DFT results

## FeMnPb₂ (No. 123)
PET-OMat-S (machine-learned potential) results
remark: doubtful: it relaxed to a cell whose proportions differ from the given one's by over 8%
cell volume per atom: 21.1 A^3/atom

## LuS₆ScY₂ (No. 12)
WC results
electron band mass: 0.58 m₀

## AlIn₂Sb₃ (No. 139)
DFT-PBEsol results
D(E) averaged from about 0.2 eV below to about 0.2 eV above EF: 0.577 states/eV per atom

## AgNb₂ (No. 139)
vdW-DF3-opt1 results
formation enthalpy: 0.11 eV per atom